{"formula": "GdTiMoN4", "sg": "Cmc2_1", "xc": "r²SCAN", "density [g/cm³]": 7.51, "energy relative to competing phases [meV per atom]": 51, "cohesive energy [eV atom⁻¹]": 6.06, "total density of states (TDOS) at E_F [per eV per atom]": 0.13}
{"formula": "RbMoRe2As3", "sg": "P2_1/m", "xc": "r2SCAN+rVV10", "density [g/cm³]": 7.74, "cohesive energy [eV atom⁻¹]": 4.86}
{"formula": "K2Cu4S3", "sg": "P6_3/mcm", "xc": "r2SCAN+rVV10", "density [g/cm³]": 3.65, "energy relative to competing phases [meV per atom]": 161, "cohesive energy [eV atom⁻¹]": 3.60}
{"formula": "MnSe", "sg": "P63/mmc", "xc": "GGA-PBE", "density [g/cm³]": 5.76, "energy relative to competing phases [meV per atom]": 98, "cohesive energy [eV atom⁻¹]": 3.61, "total density of states (TDOS) at E_F [per eV per atom]": 0.06, "expt.": "MnSe (cubic, Fm-3m): density = 5.45 g/cm³ (298 K); MnSe (α, Fm-3m): cohesive energy = 697.5 kJ/mol (298 K, mass spectrometry)"}
{"formula": "Y3SiTe6", "sg": "P2/m", "xc": "r2SCAN+rVV10", "density [g/cm³]": 5.19, "energy relative to competing phases [meV per atom]": 7, "cohesive energy [eV atom⁻¹]": 4.57}
{"formula": "LuPt6AgB2", "sg": "P6/mmm", "xc": "r²SCAN", "density [g/cm³]": 16.40, "cohesive energy [eV atom⁻¹]": 6.00, "total density of states (TDOS) at E_F [per eV per atom]": 0.21}
{"formula": "NbRuAs", "sg": "Pnma", "xc": "GGA-PBE", "density [g/cm³]": 9.58, "cohesive energy [eV atom⁻¹]": 6.06, "total density of states (TDOS) at E_F [per eV per atom]": 0.30}
{"formula": "PaRhP", "sg": "P-3m1", "xc": "r²SCAN", "density [g/cm³]": 10.99, "energy relative to competing phases [meV per atom]": 40, "cohesive energy [eV atom⁻¹]": 6.33, "total density of states (TDOS) at E_F [per eV per atom]": 0.74}